Computed values

## tetragonal scheelite BVO
the RPA on two polymorphs (on r²SCAN's orbitals) results
E_RPA − E_RPA(other polymorph): -11 meV/atom

## tetragonal indium bismuthide [#129]
the RPA on two polymorphs (on r²SCAN's orbitals) results
E_RPA − E_RPA(other polymorph): -6 meV/atom